Calculated properties

r2SCAN+rVV10 predicts that monoclinic Po2SeZn3 (Cc) has a Zn–Se nearest-neighbor distance of 2.46 Å and a Zn–Po nearest-neighbor distance of 2.70 Å.
r²SCAN gives CuAsP (P21/c) a bulk modulus B of 87 GPa.
r²SCAN gives orthorhombic Al6Fe6Nb (Immm) an average atomic basin volume of niobium from Bader analysis of 17.0 Å3, an average atomic basin volume of iron from Bader analysis of 17.0 Å3 and an average atomic basin volume of aluminum from Bader analysis of 9.2 Å3.
r2SCAN+rVV10 shifted to the HSE06 gap predicts that orthorhombic La3Se6Ti (Cmc21) has a calculated E_onset − E_g of 0.14 eV, a direct-transition absorption onset at α = 10 × 10⁴ cm⁻¹ of 1.81 eV, a 589 nm absorption coefficient due to k-conserving transitions of 4.8 per μm and a theoretical maximum power conversion efficiency of a 0.5 μm thick solar cell from direct absorption of 23.9 %.
r²SCAN predicts that tetragonal MnSb2Zr5 (I4/mcm) (remark: metallic, and in good metals electrons carry most of the heat) has a B/G ratio of 1.87, a longitudinal sound velocity of 5.14 km s⁻¹, a v_t of 2.87 km s⁻¹, a mean sound velocity v_m of 3.20 km s⁻¹, a Debye temperature of 342 K and a κ_min of 0.78 W/mK.
r²SCAN gives tetragonal CuPt2Sc (I4/mmm) a 3d orbital population per Sc atom (occupied states) of 1.9, an occupied Sc 3d band centre relative to E_F of -3.03 eV, a 5d orbital population per Pt atom (occupied states) of 9.0, an occupied Pt 5d band centre relative to E_F of -3.37 eV, a 3d orbital population per Cu atom (occupied states) of 9.7 and an occupied Cu 3d band centre relative to E_F of -2.59 eV.
HSE predicts that tetragonal BaHfO4Sr (I4mm) has a calculated bandgap energy of 5.22 eV.
r²SCAN gives tetragonal Mg2Pd9Ta (P4/mmm) an elastic stiffness constant C11 of 213 GPa, an elastic stiffness constant C12 of 149 GPa, an elastic stiffness constant C13 of 131 GPa, an elastic stiffness constant C33 of 199 GPa, an elastic stiffness constant C44 of 87.7 GPa and an elastic stiffness constant C66 of 95.1 GPa.
r2SCAN+U predicts that monoclinic Ga3Na3O8V (C2/m) has a V–O nearest-neighbor distance of 1.89 Å, a Ga–O nearest-neighbor distance of 1.99 Å and a Na–O nearest-neighbor distance of 2.35 Å.
HSE predicts that half-Heusler TiCoSb (F-43m) has a calculated bandgap energy of 1.41 eV.
r²SCAN predicts that orthorhombic Ag2Ca6In (Immm) has a modulus of rigidity (G) of 15.8 GPa, a Young's modulus of 39.9 GPa, a negative ratio of transverse to axial strain of 0.26, a density of 3.35 g/cm³, a bulk modulus B of 27.9 GPa and a universal anisotropy index A^U of 0.21.
r²SCAN predicts that cubic perovskite O3SrTa has a volume per atom of 13.1 Å³/atom.
r²SCAN gives triclinic AuCsH6Si (P1) an electron effective mass at 14° from [10−1] of 0.45 m_e, an effective mass of electrons (2° from the normal to the a–c plane) of 1.0 m_e and an electron effective mass at 8° from [101] of 2.0 m_e.
r²SCAN gives Fe2Ni8Pd (C2/m) a 3d orbital population per Fe atom (occupied states) of 6.6, an occupied Fe 3d band centre relative to E_F of -3.53 eV, a 3d orbital population per Ni atom (occupied states) of 8.8, an occupied Ni 3d band centre relative to E_F of -2.25 eV, a 4d orbital population per Pd atom (occupied states) of 9.3 and an occupied Pd 4d band centre relative to E_F of -3.68 eV.
r2SCAN+rVV10 gives monoclinic AgBiCaSe3 (P21/m) a ΔH_f of -0.92 eV atom⁻¹.
r²SCAN predicts that tetragonal MgPd4Sn3Sr2 (P-4m2) has an average atomic basin volume of strontium from Bader analysis of 19.7 Å3, an average atomic basin volume of magnesium from Bader analysis of 7.6 Å3, an average atomic basin volume of palladium from Bader analysis of 26.8 Å3 and an average atomic basin volume of tin from Bader analysis of 25.2 Å3.